DFT results

Compound & Symmetry & System & Theory & r2SCAN molecular adsorption energy of N2 [eV] \\
\hline
AlB2-type MgB2 & No. 191 & (0001) face & DFT-r2SCAN & -0.36 \\